Computed values

Calculations on a C atom (bonded to 2 C and Si, and to Mo of the surface) of intact adsorbed SiPh(OMe)3 on clean Mo(110) (coverage 0.65 × 10¹⁴ cm⁻²) with r²SCAN on r²SCAN+rVV10 geometries yield a ground-state partial charge on C from Bader analysis of -0.95 e, a Bader charge on core-ionised C, counting the hole's positive charge of -1.59 e and a Bader electron gain ΔN of the adsorbate in response to core ionization (overestimates the transferred charge) of 0.83.

Calculations on a C atom (bonded to 3 H and O; one of 3 alike) of intact adsorbed SiPh(OMe)3 on bare Cu(111) (coverage 0.67 per nm²) with r²SCAN on r²SCAN+rVV10 geometries yield a ground-state partial charge on C from Bader analysis of 0.41 e, a Bader charge on core-ionised C, counting the hole's positive charge of -0.63 e, a Bader electron gain ΔN of the adsorbate in response to core ionization (overestimates the transferred charge) of 0.43 and a range (max − min) of C 1s shifts over like atoms in the initial-state approximation of 0.27 eV.

Calculations on a C atom (in C2HCoO2; bonded to O and Co; one of 2 alike) of the adsorbed product of the step Si-H* + CoCp(CO)2 → Si-Co(CO)2* + CpH on H-terminated Si(100)-(2×1) (one H per dimer atom) (coverage 0.85 × 10¹⁴ cm⁻²) with r²SCAN on r²SCAN+rVV10 geometries (remark: the product may have lower forms; less sure, as electrons probably drifted into a level that the hole pulls down) yield a Bader charge on core-ionised C, counting the hole's positive charge of 0.39 e and a Bader electron gain ΔN of the adsorbate in response to core ionization (overestimates the transferred charge) of 0.58.

With r²SCAN on r²SCAN+rVV10 geometries, we obtain for a C atom (in C4F5; bonded to C and F, and to O of the surface) of reacted hexafluorobutadiene (split into F (on Hf) and C4F5 (on O)) on hydroxylated monoclinic HfO2(-111) slab carrying 2.3 terminal OH groups, 2.3 bridging OH groups and 2.3 H2O molecules per square nanometer of surface (coverage 0.76 × 10¹⁴ cm⁻²) (remark: other products may be lower) a ground-state partial charge on C from Bader analysis of 1.18 e, a Bader charge on core-ionised C, counting the hole's positive charge of 0.15 e and a Bader electron gain ΔN of the adsorbate in response to core ionization (overestimates the transferred charge) of 0.76.

With r²SCAN on r²SCAN+rVV10 geometries, we obtain for a C atom (in C11H20O2; bonded to 2 C and O) of reacted 2,2,6,6-tetramethyl-3,5-heptanedione (enol) (turned into C12H23O2 (with CH3 from the slab, on Si)) on amorphous SiO2 bearing 2.1 trimethylsiloxy (OSiMe3) groups and 2.1 OH per nm² (coverage 0.69 × 10¹⁴ cm⁻²) (remark: one small patch, and a learned potential made the glass; the surface is metastable, as it has a lower form; other products may be lower) a ground-state partial charge on C from Bader analysis of 0.33 e, a Bader charge on core-ionised C, counting the hole's positive charge of -0.61 e and a Bader electron gain ΔN of the adsorbate in response to core ionization (overestimates the transferred charge) of 0.16.

Calculations on a C atom (bonded to 3 H and C) of intact adsorbed acetic acid on fluorinated wurtzite ZnO(10-10) (F coverage 11.9 nm⁻²) (coverage 0.75 × 10¹⁴ cm⁻²) with r²SCAN on r²SCAN+rVV10 geometries (remark: the surface is metastable, as it has a lower form) yield a ground-state partial charge on C from Bader analysis of 0.04 e, a Bader charge on core-ionised C, counting the hole's positive charge of -1.11 e and a Bader electron gain ΔN of the adsorbate in response to core ionization (overestimates the transferred charge) of 0.13.

Calculations on a C atom (bonded to 2 H, N and C; C-N 1.46 Å, C-C 1.53 Å; one of 3 alike) of intact adsorbed Zr(NEtMe)4 on pristine (0001) facet of β-phase Si3N4 (coverage 0.67 × 10¹⁴ cm⁻²) with r²SCAN on r²SCAN+rVV10 geometries (remark: the surface is metastable, as it has a lower form; partly dissociated, with a bond stretched by over 18%) yield a ground-state partial charge on C from Bader analysis of 0.40 e, a Bader charge on core-ionised C, counting the hole's positive charge of -0.72 e, a Bader electron gain ΔN of the adsorbate in response to core ionization (overestimates the transferred charge) of 0.22 and a range (max − min) of C 1s shifts over like atoms in the initial-state approximation of 0.23 eV.